Compound & Space group & Case & Method & Remark & Formation enthalpy [eV] \\
\hline
PbCdSn2Te4 & P2/m & neutral Te vacancy (next to 1 Cd, 2 Pb and 3 Sn), 32-atom cell, from the pure elements & HSE06 hybrid DFT & doubtful: it includes the strain energy of another functional's geometry & 2.14 \\
ordered RuGe0.5Sn0.5 & P4/mmm, #123 & neutral vacant tin site, 32-atom cell, from the pure elements & HSE06 hybrid DFT & doubtful: it includes the strain energy of another functional's geometry & 0.94 \\
Ni6AuZn5 & P2/m & neutral Zn vacancy (next to 2 Au, 8 Ni and 2 Zn), 24-atom cell, from the pure elements & DFT-LDA & doubtful: it includes the strain energy of another functional's geometry & 3.27 \\
Ta3Cu & Pm-3n, #223 & neutral tantalum on the copper site, 32-atom cell, Ta-rich & HSE06 hybrid DFT & doubtful: it includes the strain energy of another functional's geometry & -0.65 \\